Ca3Ni4Ga4 in I-43m, (110) surface, ending in half a plane of Ca over Ga
functional: r2SCAN meta-GGA
electron work function: 2.7 eV